Relaxed structures from a DFT study of interstitial Be at the As core of the 90° Shockley partial in GaAs (F-43m)

They can include metastable forms and reference structures, such as a clean host or a free molecule. Learned potentials proposed many of the starting structures, and made any amorphous part.

The defect in the dipole's cell (As288BeGa288, charge -2), relaxed in r2SCAN:
577
Lattice="19.6274 -19.6999 0.0151 21.968 19.6999 -0.0305 0 0 16.0337" pbc="T T T"
As 20.438 -16.831 0.023
Ga 22.725 -16.001 0.02
As 15.684 -13.54 0.022
As 22.623 -13.545 0.015
Ga 18.001 -12.717 0.022
Ga 24.902 -12.685 0.006
As 10.977 -10.275 0.024
As 17.964 -10.256 0.015
As 24.866 -10.247 0.003
Ga 20.282 -9.44 0.013
As 20.305 -6.983 0.013
Ga 22.618 -6.159 0.009
Ga 29.465 -6.234 0.009
Ga 8.597 -6.124 0.021
Ga 15.693 -6.145 0.006
As 29.505 -3.814 -0.005
As 8.507 -3.665 0.023
As 15.817 -3.688 0.001
As 22.718 -3.704 0.013
As 36.224 -3.742 0.041
Ga 3.821 -2.87 0.021
Ga 18.174 -2.872 0.006
Ga 25.029 -2.871 0.008
As 18.506 -0.427 0.005
As 25.259 -0.417 0.026
As 38.249 -0.429 0.035
Ga 1.137 0.412 0.035
Ga 20.824 0.42 -0.008
Ga 27.577 0.39 -0.001
As 28.137 2.81 -0.012
As 35.457 2.814 0.018
As 21.132 2.868 0
As 14.357 3.005 -0.005
Ga 30.586 3.538 0.035
Ga 23.469 3.697 0.001
Ga 37.757 3.697 0.008
Ga 16.639 3.757 0.002
As 30.6 6.05 0.004
As 16.71 6.192 0.004
As 23.582 6.155 -0.001
Ga 32.936 6.926 0.004
Ga 19.004 6.998 -0.003
Ga 25.915 6.965 0.002
As 19.024 9.444 -0.001
As 25.949 9.428 -0.002
Ga 14.43 10.23 0.017
Ga 28.278 10.245 0.007
Ga 21.323 10.266 -0.007
As 14.404 12.666 0.048
As 21.286 12.719 -0.009
As 28.251 12.713 -0.005
Ga 16.68 13.516 0.008
Ga 23.588 13.54 -0.01
As 23.487 15.995 -0.015
Ga 18.857 16.813 0.005
Ga 31.797 -3.018 0.059
As 3.475 -0.418 0.086
Ga 7.917 0.399 0.063
Ga 35.915 0.354 0.17
Ga 13.877 0.625 0.275
Ga 11.637 0.616 1.31
Ga 12.173 -6.057 1.948
As 12.234 -3.573 1.858
As 10.969 2.939 1.901
Ga 8.709 7.022 1.949
As 16.997 -16.825 2.033
Ga 19.291 -15.99 2.03
As 19.177 -13.535 2.022
As 26.051 -13.502 1.994
Ga 14.47 -12.756 2.026
Ga 21.478 -12.717 2.018
As 14.463 -10.271 2.016
As 21.437 -10.262 2.014
As 28.311 -10.248 1.989
Ga 30.623 -9.485 1.998
Ga 9.816 -9.404 2.03
Ga 16.795 -9.439 2.022
Ga 23.737 -9.433 2.012
As 30.61 -7.062 1.996
As 16.827 -6.971 2.026
As 23.755 -6.984 2.01
As 9.827 -6.909 2.019
Ga 19.162 -6.157 2.021
Ga 26.06 -6.175 2
As 5.035 -3.675 2.032
As 19.276 -3.698 2.029
As 26.141 -3.724 1.998
Ga 21.609 -2.865 2.02
Ga 28.449 -2.935 1.991
Ga 14.673 -2.811 1.986
Ga 35.112 -2.812 2.033
As 28.676 -0.478 1.972
As 21.864 -0.411 2.034
As 34.567 -0.445 2.021
Ga 17.481 0.411 2.037
Ga 24.185 0.432 2.021
Ga 39.352 0.421 2.017
As 4.246 2.871 2.009
As 17.71 2.869 2.006
As 24.612 2.869 2.008
Ga 34.194 3.542 2.022
Ga 20.014 3.699 2.009
Ga 27.001 3.664 2.005
Ga 6.497 3.757 1.968
Ga 13.211 3.829 1.971
As 27.082 6.134 2.006
As 34.105 6.053 2.004
As 13.27 6.248 2
As 20.126 6.155 2.002
Ga 29.443 6.908 2.02
Ga 15.574 6.997 2.006
Ga 22.437 6.985 2.003
As 15.583 9.432 2.013
As 22.474 9.443 2
As 29.467 9.406 2.006
Ga 17.873 10.255 2.003
Ga 24.79 10.267 2.001
As 17.838 12.698 2.003
As 24.766 12.728 1.998
Ga 20.124 13.528 1.999
Ga 27.084 13.563 2.002
As 20.027 15.976 1.996
Ga 22.303 16.812 1.992
As 22.026 19.27 2.007
Ga 32.878 -6.199 2.061
As 32.865 -3.76 2.113
Ga 7.352 -2.794 2.07
As 15.194 -0.4 2.064
Ga 31.015 0.342 2.144
Ga 4.668 0.422 2.076
As 31.735 2.722 2.071
As 7.049 -0.339 2.211
As 11.746 -0.362 3.635
Ga 11.186 -2.752 3.918
Ga 35.894 0.36 3.851
Ga 9.86 3.81 3.932
As 9.851 6.242 3.945
As 20.452 -16.826 4.034
Ga 22.739 -15.995 4.032
As 15.69 -13.541 4.024
As 22.626 -13.543 4.022
Ga 18.006 -12.716 4.023
Ga 24.915 -12.717 4.013
As 10.979 -10.276 4.028
As 17.973 -10.258 4.02
As 24.868 -10.271 4.012
Ga 27.163 -9.468 3.998
Ga 13.3 -9.398 4.01
Ga 20.29 -9.439 4.018
As 20.32 -6.983 4.017
As 27.157 -7.037 4.003
As 13.316 -6.907 3.989
Ga 29.468 -6.316 3.999
Ga 22.633 -6.152 4.013
Ga 15.67 -6.114 4.029
Ga 8.674 -6.01 4.03
As 29.464 -3.908 3.981
As 22.745 -3.699 4.013
As 36.246 -3.742 4.003
As 15.759 -3.646 4.04
As 8.702 -3.501 4.036
Ga 3.8 -2.881 4.028
Ga 18.138 -2.852 4.031
Ga 25.061 -2.876 4.004
As 3.478 -0.424 4.034
As 25.305 -0.424 4.006
As 38.239 -0.425 4
Ga 1.166 0.42 4.023
Ga 27.622 0.372 3.954
As 28.142 2.805 4.022
As 35.462 2.82 4.014
As 14.279 2.875 3.96
As 21.138 2.874 4.015
As 7.578 3.001 3.998
Ga 16.575 3.687 4.003
Ga 23.474 3.708 4.009
Ga 37.762 3.699 3.996
As 16.681 6.142 4.005
As 30.603 6.055 4.046
As 23.591 6.169 4.006
Ga 32.942 6.925 4.007
Ga 12.141 7.032 4.002
Ga 18.98 6.968 4.004
Ga 25.926 6.986 4.003
As 19.013 9.419 4.002
As 12.133 9.457 4.005
As 25.97 9.455 4.002
Ga 14.436 10.236 4.012
Ga 21.312 10.251 4.004
Ga 28.306 10.287 4.001
As 14.415 12.668 4.022
As 21.28 12.704 4.001
As 28.311 12.774 3.998
Ga 16.69 13.517 4.004
Ga 23.581 13.529 4.001
As 23.475 15.982 3.998
Ga 18.874 16.818 3.997
Ga 31.684 -3.018 4.138
As 18.467 -0.406 4.098
Ga 14.04 0.4 4.05
Ga 20.801 0.426 4.063
Ga 30.585 3.548 4.078
Ga 8.081 0.613 4.297
As 31.199 -0.616 4.584
Ga 10.315 0.606 5.336
As 28.922 -0.607 5.768
As 34.894 -0.456 5.903
As 10.943 2.93 5.913
As 16.983 -16.825 6.036
Ga 19.285 -15.995 6.037
As 19.172 -13.537 6.031
As 26.051 -13.498 6.031
Ga 14.511 -12.709 6.024
Ga 21.477 -12.718 6.028
As 21.436 -10.262 6.024
As 14.484 -10.239 6.012
As 28.313 -10.248 6.003
Ga 30.615 -9.464 6.025
Ga 9.817 -9.404 6.03
Ga 16.814 -9.426 6.022
Ga 23.738 -9.434 6.014
As 16.848 -6.966 6.017
As 23.76 -6.984 6.017
As 30.61 -7.037 6.026
As 9.825 -6.91 6.032
Ga 32.908 -6.262 6.049
Ga 19.181 -6.152 6.021
Ga 26.068 -6.186 6.011
Ga 12.169 -6.058 6.012
As 5.013 -3.707 6.023
As 19.304 -3.697 6.018
As 26.142 -3.74 6.01
As 12.218 -3.57 6.011
Ga 28.452 -3.002 5.971
Ga 21.64 -2.863 6.02
Ga 35.106 -2.919 5.995
Ga 7.314 -2.816 6.022
As 21.953 -0.415 6.033
Ga 24.276 0.432 6.022
Ga 39.34 0.422 5.993
As 4.244 2.878 6.025
As 17.683 2.868 6.017
As 24.613 2.879 6.013
Ga 13.231 3.725 5.974
Ga 20.001 3.695 6.012
Ga 26.98 3.687 5.996
Ga 34.262 3.669 6.019
Ga 6.505 3.761 6.027
As 34.161 6.139 6.011
As 13.257 6.175 5.992
As 20.118 6.153 6.011
As 27.077 6.152 6.01
Ga 8.714 7.014 5.967
Ga 15.555 6.973 6.005
Ga 22.432 6.979 6.008
Ga 29.428 6.952 6.02
As 15.575 9.413 6.009
As 22.47 9.436 6.008
As 29.459 9.434 6.011
Ga 17.87 10.236 6.004
Ga 24.787 10.254 6.006
As 17.842 12.679 5.996
As 24.758 12.712 6.004
Ga 20.126 13.528 6.005
Ga 27.074 13.538 5.999
As 20.033 15.98 5.999
Ga 22.311 16.822 6.005
As 22.048 19.285 6.012
As 32.882 -3.834 6.083
Ga 14.623 -2.781 6.065
As 6.769 -0.404 6.103
Ga 4.495 0.415 6.069
Ga 17.281 0.425 6.087
As 31.93 2.795 6.094
As 14.896 -0.329 6.208
Ga 32.622 0.4 6.298
As 10.205 -0.387 7.643
Ga 10.813 -2.776 7.92
Ga 27.899 0.406 7.914
Ga 35.942 0.366 7.917
Ga 9.874 3.779 7.932
As 20.449 -16.825 8.044
Ga 22.734 -15.993 8.04
As 15.686 -13.536 8.034
As 22.633 -13.535 8.032
Ga 18.005 -12.712 8.036
Ga 24.912 -12.671 8.023
As 10.982 -10.26 8.038
As 17.971 -10.25 8.031
As 24.883 -10.228 8.021
Ga 13.312 -9.421 8.019
Ga 20.291 -9.432 8.029
Ga 27.187 -9.423 8.006
As 20.323 -6.973 8.029
As 27.206 -6.978 8.017
As 13.349 -6.947 7.995
Ga 29.514 -6.187 8.029
Ga 8.596 -6.122 8.038
Ga 15.695 -6.141 8.022
Ga 22.642 -6.146 8.024
As 36.247 -3.786 7.988
As 8.506 -3.664 8.042
As 15.817 -3.684 8.017
As 22.764 -3.688 8.023
As 29.569 -3.735 8.021
Ga 3.828 -2.872 8.043
Ga 18.174 -2.867 8.023
Ga 25.092 -2.858 8.014
As 18.502 -0.421 8.021
As 25.488 -0.416 7.952
As 38.258 -0.436 7.997
Ga 20.819 0.425 8.008
As 35.46 2.814 8.02
As 7.634 2.881 8.008
As 21.132 2.874 8.017
As 28.189 2.851 7.974
As 14.354 3.006 8.012
Ga 30.603 3.61 8.039
Ga 23.47 3.707 8.013
Ga 37.766 3.702 8.015
Ga 16.634 3.762 8.018
As 30.606 6.098 8.018
As 9.843 6.213 7.966
As 16.707 6.197 8.015
As 23.58 6.162 8.016
Ga 32.946 6.946 8.011
Ga 12.138 6.997 7.994
Ga 19.001 7.001 8.015
Ga 25.915 6.969 8.016
As 12.132 9.428 8.004
As 19.023 9.446 8.015
As 25.949 9.431 8.016
Ga 14.437 10.205 8.017
Ga 28.277 10.248 8.02
Ga 21.323 10.265 8.013
As 14.417 12.634 8.033
As 21.289 12.716 8.01
As 28.251 12.715 8.012
Ga 16.697 13.476 7.997
Ga 23.592 13.538 8.011
As 23.494 15.992 8.008
Ga 18.869 16.799 7.999
Ga 31.891 -3.016 8.148
As 3.494 -0.418 8.116
Ga 1.166 0.418 8.068
Ga 7.918 0.399 8.084
Ga 13.87 0.627 8.296
As 32.45 -0.626 8.576
Ga 11.635 0.617 9.331
As 34.709 -0.613 9.779
As 12.235 -3.571 9.875
As 10.967 2.939 9.92
As 16.998 -16.821 10.04
Ga 19.297 -15.987 10.045
As 19.178 -13.533 10.038
As 26.05 -13.5 10.011
Ga 14.474 -12.751 10.038
Ga 21.482 -12.711 10.034
As 14.466 -10.266 10.031
As 21.444 -10.256 10.03
As 28.306 -10.248 10.008
Ga 30.611 -9.483 10.021
Ga 9.819 -9.399 10.046
Ga 16.799 -9.436 10.036
Ga 23.745 -9.423 10.029
As 30.599 -7.057 10.032
As 16.833 -6.967 10.04
As 23.773 -6.972 10.026
As 9.828 -6.905 10.037
Ga 19.169 -6.152 10.032
Ga 26.08 -6.156 10.022
Ga 12.175 -6.054 9.965
As 19.291 -3.692 10.036
As 26.181 -3.702 10.021
Ga 35.123 -3.027 10.003
Ga 21.628 -2.857 10.019
Ga 28.499 -2.914 10.037
Ga 14.673 -2.809 10.001
As 28.796 -0.459 9.987
As 21.932 -0.408 10.001
Ga 24.287 0.424 9.952
Ga 39.321 0.426 10.001
As 4.248 2.871 10.029
As 17.708 2.875 10.022
As 24.632 2.87 10.004
Ga 34.166 3.559 10.013
Ga 20.013 3.704 10.024
Ga 27.018 3.657 10.014
Ga 6.498 3.759 9.986
Ga 13.209 3.828 9.99
As 27.09 6.13 10.013
As 34.108 6.065 10.011
As 13.27 6.246 10.018
As 20.124 6.161 10.021
Ga 29.443 6.929 10.038
Ga 8.706 7.022 9.967
Ga 15.575 6.992 10.022
Ga 22.436 6.986 10.022
As 15.584 9.424 10.026
As 22.473 9.444 10.021
As 29.466 9.42 10.024
Ga 17.872 10.25 10.021
Ga 24.79 10.265 10.02
As 17.836 12.694 10.018
As 24.766 12.726 10.019
Ga 20.123 13.524 10.014
Ga 27.085 13.56 10.022
As 20.021 15.974 10.005
Ga 22.3 16.813 10.007
As 22.002 19.271 10.015
Ga 32.906 -6.333 10.075
As 32.894 -3.928 10.139
As 5.036 -3.677 10.055
Ga 7.352 -2.795 10.091
As 15.193 -0.398 10.08
Ga 4.673 0.423 10.104
Ga 17.478 0.416 10.051
As 31.716 2.783 10.08
As 7.052 -0.339 10.234
Ga 31.08 0.397 10.292
As 11.748 -0.362 11.655
Ga 11.187 -2.752 11.936
As 38.148 -0.433 11.942
Ga 35.775 0.396 11.917
Ga 9.859 3.809 11.95
Ga 22.738 -15.994 12.049
As 15.68 -13.551 12.038
As 22.626 -13.541 12.039
Ga 18 -12.724 12.039
Ga 24.916 -12.711 12.03
As 10.982 -10.271 12.044
As 17.969 -10.263 12.036
As 24.873 -10.263 12.03
Ga 13.303 -9.395 12.026
Ga 20.286 -9.443 12.033
Ga 27.17 -9.449 12.017
As 20.317 -6.985 12.03
As 27.171 -7.013 12.028
As 13.319 -6.904 12.005
Ga 22.63 -6.152 12.025
Ga 29.475 -6.238 12.034
Ga 15.673 -6.112 12.042
Ga 8.675 -6.011 12.049
As 36.24 -3.757 12.045
As 22.742 -3.697 12.019
Ga 3.793 -2.881 12.046
Ga 25.059 -2.868 12.015
Ga 18.145 -2.85 12.037
As 3.457 -0.425 12.05
As 25.304 -0.413 11.978
Ga 1.136 0.417 12.039
Ga 20.836 0.42 12.039
Ga 27.624 0.398 11.953
As 28.152 2.822 12.042
As 35.426 2.841 12.009
As 14.281 2.874 11.977
As 21.146 2.871 12.021
As 7.578 3 12.015
Ga 16.576 3.69 12.021
Ga 23.484 3.696 12.015
Ga 37.758 3.686 12.004
As 16.68 6.145 12.027
As 9.849 6.239 11.962
As 23.595 6.159 12.018
Ga 32.945 6.931 12.022
Ga 12.138 7.028 12.019
Ga 18.979 6.971 12.026
Ga 25.931 6.975 12.018
As 19.008 9.425 12.027
As 25.972 9.447 12.018
As 12.131 9.452 12.021
Ga 14.444 10.199 12.04
Ga 21.309 10.253 12.024
Ga 28.305 10.286 12.023
As 21.273 12.708 12.023
As 28.311 12.773 12.019
Ga 16.69 13.497 12.028
Ga 23.575 13.53 12.019
As 23.465 15.984 12.016
Ga 18.863 16.81 12.002
As 20.449 -16.826 12.05
As 29.508 -3.812 12.051
As 15.765 -3.644 12.051
As 8.703 -3.502 12.056
Ga 31.8 -3.031 12.129
As 18.491 -0.405 12.094
Ga 14.043 0.399 12.068
Ga 30.59 3.59 12.097
As 30.6 6.083 12.067
As 14.428 12.619 12.061
As 31.759 -0.627 12.345
Ga 8.083 0.612 12.317
Ga 10.316 0.606 13.355
As 10.944 2.93 13.93
As 19.16 -13.549 14.048
As 26.048 -13.5 14.047
Ga 14.516 -12.708 14.045
Ga 21.466 -12.73 14.044
As 21.423 -10.275 14.04
As 28.31 -10.251 14.019
As 14.485 -10.239 14.028
Ga 30.611 -9.461 14.036
Ga 9.818 -9.409 14.05
Ga 16.813 -9.427 14.038
Ga 23.722 -9.45 14.03
As 16.845 -6.968 14.032
As 23.728 -7.005 14.034
As 30.603 -7.037 14.042
Ga 19.177 -6.155 14.034
Ga 26.028 -6.21 14.029
Ga 12.171 -6.059 14.029
As 26.071 -3.776 14.034
As 5.01 -3.708 14.038
As 19.296 -3.7 14.028
As 12.223 -3.571 14.027
Ga 28.353 -2.997 14.038
Ga 21.631 -2.868 14.027
Ga 7.312 -2.816 14.038
As 28.413 -0.572 14.005
As 21.938 -0.421 14.032
Ga 24.253 0.43 14.014
Ga 39.241 0.409 14.006
As 4.242 2.876 14.041
As 17.688 2.866 14.031
As 24.611 2.873 14.028
Ga 13.233 3.724 13.991
Ga 20.008 3.687 14.024
Ga 26.979 3.677 14.031
Ga 6.503 3.76 14.043
As 20.121 6.148 14.026
As 27.077 6.144 14.03
As 13.259 6.173 14.008
As 34.166 6.151 14.029
Ga 8.711 7.013 13.982
Ga 15.556 6.971 14.033
Ga 22.436 6.972 14.023
As 15.575 9.412 14.048
As 22.471 9.431 14.024
As 29.459 9.43 14.035
Ga 17.865 10.246 14.031
Ga 24.787 10.25 14.022
As 17.83 12.694 14.037
As 24.756 12.709 14.019
Ga 20.114 13.538 14.025
Ga 27.072 13.537 14.016
As 20.01 15.993 14.022
Ga 22.292 16.825 14.019
As 21.983 19.284 14.011
As 16.961 -16.832 14.051
Ga 19.271 -16.007 14.051
As 9.827 -6.914 14.05
Ga 32.911 -6.284 14.074
As 32.898 -3.867 14.107
Ga 35.112 -2.928 14.059
Ga 14.63 -2.782 14.079
As 35.083 -0.462 14.059
As 6.764 -0.405 14.117
Ga 4.488 0.413 14.081
Ga 17.302 0.421 14.093
As 31.94 2.799 14.085
Ga 34.255 3.688 14.055
Ga 29.426 6.947 14.052
Be 30.492 -0.525 14.158
As 14.912 -0.33 14.22
Ga 32.88 0.472 14.204
As 10.204 -0.389 15.658
Ga 10.814 -2.778 15.935
Ga 9.875 3.78 15.948
Ga 13.308 -9.429 16.037
Ga 27.168 -9.449 16.023
As 13.347 -6.953 16.013
As 27.166 -7.016 16.029
As 31.683 -0.612 16.01
As 7.635 2.881 16.023
As 9.844 6.215 15.981
Ga 12.14 6.998 16.008
As 12.134 9.428 16.013
